Calculated properties

the pyrochlore bismuth iridate(111) surface was studied in RPBE (remark: on the second side of (111), C next to Ir, H to Ir and O), where its dissociative adsorption barrier of gas-phase CH4 (RPBE) equals 1.012 eV and its RPBE transition-state energy for CH4 dissociation equals 1.01 eV.